DFT results

formula	space group	theory	remark	formation enthalpy [eV per atom]
cubic Zr4CN3	Pm-3m, no. 221	PBE	doubtful: it includes the strain energy of another functional's geometry	-1.58